First-principles data

| formula | symmetry | theory | spin polarisation of current [%] |
|---|---|---|---|
| FrTe₅UZr | Pmma, no. 51 | r²SCAN+rVV10 | -43 |
| BaF₄ORh | Pbcm, no. 57 | r2SCAN meta-GGA | -100 |
| Hf₃S₈V | C2/m, no. 12 | r²SCAN+rVV10 | 97 |
| Pa₂CmO₆ | P-3m1, no. 164 | r2SCAN meta-GGA | 100 |
| double perovskite CuIrLa₂O₆ | P-1, no. 2 | r²SCAN+U | -100 |
| Cr₄RbSe₈Ti | C2/m, no. 12 | r2SCAN meta-GGA | 100 |
| Cl₈NpRbTl₂ | P2/m, no. 10 | r²SCAN+rVV10 | 99 |
| Na₃Pu₂Se₆V | C2/m, no. 12 | r2SCAN meta-GGA | 100 |
| NaP₂S₆Yb | P-1, no. 2 | r²SCAN+rVV10 | 60 |
| Li₂O₃₉V₁₈ | C2/m, no. 12 | r²SCAN+U | 100 |
| Rb2U2TiSe6 | C2/m | r²SCAN+rVV10 | 100 |
| Nb₂O₁₂P₃ | C2/c, no. 15 | r2SCAN meta-GGA | 100 |
| Rb4LiPa3Te8 | R-3m | r²SCAN+rVV10 | 100 |
| Na2U2HfS6 | C2/m | r2SCAN meta-GGA | 100 |
| CsFeSe₃Ti | P2₁/m, no. 11 | r²SCAN+rVV10 | -100 |
| BrCl₃CuFr₂ | I4mm, no. 107 | r²SCAN+rVV10 | -100 |
| NaPa₂RbS₅ | I4/mcm, no. 140 | r²SCAN+rVV10 | 91 |
| KPuN2 | R-3m | r2SCAN meta-GGA | 100 |
| Sr2FeO3S | P4/nmm | r2SCAN meta-GGA | 86 |
| La₄Mg₂O₁₂RuSr₂ | I4/mmm, no. 139 | r2SCAN meta-GGA | -100 |
| O₈Rh₄Y | R-3m, no. 166 | r2SCAN meta-GGA | -99 |
| PuCm₂O₆ | P-3m1, no. 164 | r²SCAN+U | 100 |
| Cl₂S₂Yb | P-1, no. 2 | r²SCAN+rVV10 | 64 |
| Np₂Se₆Tl₃V | C2/m, no. 12 | r²SCAN+rVV10 | 100 |
| CeCu₂KP₂ | P-3m1, no. 164 | r2SCAN meta-GGA | 44 |
| CsYbInSe3 | Cmcm | r²SCAN+rVV10 | 14 |
| Ba7Ta2Nb4O21 | R-3m | r2SCAN meta-GGA | 24 |
| FeO₇S | P-1, no. 2 | r²SCAN+rVV10 | 100 |
| SrRhAsF | P4/nmm | r2SCAN meta-GGA | 22 |
| Pu₃Rb₂Se₆ | C2/m, no. 12 | r²SCAN+rVV10 | 100 |
| F₁₂MgRh₃Tl₂ | R-3m, no. 166 | r2SCAN meta-GGA | 100 |
| EuO₆V₂ | C2/m, no. 12 | r2SCAN meta-GGA | 100 |